Calculated properties

With r²SCAN+rVV10, we obtain for the band of the rock of CH3 bonded to N (mixed with the antisymmetric deformation of CH3 bonded to N; N-C stretch of CH3 bonded to N; the highest in wavenumber of 3 such; one mode per cell) at the reacting site after the step O-Hf(C5H5)(NMe2)2* → O-HfH(C5H5)(NMe2)* + MeN=CH2 (earlier: HfCp(NMe2)3 binds at O-H and loses NMe2 as HNMe2) on hydroxylated (101) face of α-cristobalite SiO₂ with 4.9 OH nm⁻² present as single silanols (A_cell = 1.6 nm²) (remark: such values missed their lab check in r2SCAN+rVV10; the product may have lower forms) a vibrational frequency in the harmonic approximation of 1286 cm⁻¹.
With DFT-r2SCAN, we obtain for an O atom (bonded to 2 In, 1 Ga and 1 Zn; 2.85 Å from the defect) at interstitial H (charge -1; as a hydroxyl; nearest metals Zn at 2.5 Å, Zn at 2.5 Å, Zn at 2.6 Å, In at 2.7 Å and In at 2.7 Å) in a-In–Ga–Zn–O with cation ratio In:Ga:Zn = 2:1:3 (remark: such values missed their lab check; a learned potential made the glass; metals trap two of the electrons, and in HSE06 such forms are almost never as stable as charge +1; includes a lasting rearrangement of the glass) a ¹⁷O NMR quadrupolar coupling parameter C_Q of -1.57 MHz and an asymmetry parameter η of the electric field gradient tensor of 0.17.
With r²SCAN+rVV10, we obtain for polar orthorhombic ZrO₂ (space group 29) with cation-site Sm at 6.25% and compensating O vacancies on 1.56% of the O sublattice (stress-free, single Zr₃₀Sm₂O₆₃ special quasirandom structure, collective polarization reversal through the Pbcm intermediate with oxygen crossing the cation planes) (remark: not checked against measurements) a ΔE_sw (switching barrier) of 127.2 meV per formula unit, an end-point energy difference of the switching path (final minus initial) at fixed dopant arrangement of 3.6 meV per formula unit and a half the switched polarization along c of 66.1 μC/cm².
Calculations on the Ru_Al substitutional defect at the (112) symmetric [11̄0]-tilt grain boundary in θ-CuAl₂ (preferred segregation site, areal solute density 1/0.83 nm⁻²) with DFT-r2SCAN (remark: a lower, rearranged form isn't counted) yield a nearest Al neighbour distance from the Ru solute of 2.52 angstrom, a nearest Cu neighbour distance from the Ru solute of 2.61 angstrom, a net atomic charge of the Ru solute (Bader) of -3.58 e and a Voronoi cell volume of the Ru solute of 13.1 Å^3.
Calculations on the gas-phase reaction WCl6 + HF → WFCl5 + HCl with r²SCAN-D4//PBE0-D3(BJ) yield a ΔH_298K for the reaction of -31.4 kJ mol⁻¹.
With DD-PBE0, we obtain for one added water molecule (whole or as two hydroxyls) in amorphous In-Ga-Zn oxide (In:Ga:Zn = 1:2:1) (at a site beside a void where it rests at charge 0 as two hydroxyls, with O bonded to Ga at 1.88 Å, In at 2.18 Å, and O bonded to Ga at 1.90 Å, In at 2.33 Å, Fermi level at the conduction band minimum, against water vapour) (remark: a learned potential made the glass; not checked against measurements, and a related check on crystals missed; without dispersion; one site in one model) a defect formation energy E^f[X^q] for q = 0 of -1.09 eV.
With PBE0-D3(BJ), we obtain for the gas-phase reaction Ti(NiPr2)4 → TiH(NiPr2)3 + iPrN=CMe2 (remark: not checked against measurements) a single-step enthalpy barrier at 298 K of 192.2 kJ mol⁻¹ and an entropy of activation at 298 K and 1 bar (one step) of 12 J/(mol K).
With r²SCAN+rVV10, we obtain for a top Al atom (originally bonded to 3 O and 3 F) carrying 2 C2H5 (the surface has 2 F fewer) on fluorinated alpha-Al₂O₃(0001), 15.3 F/nm² (A = 1.37 nm² per surface cell) a Bader net atomic charge (NAC) of Al of 2.55 e, a total Bader charge of the ligands of -1.52 e, a displacement of the Al atom away from the surface of 0.14 angstrom, a shortest aluminum–surface bond length of 1.82 angstrom and a remaining surface coordination of the Al atom, ligands excluded of 4.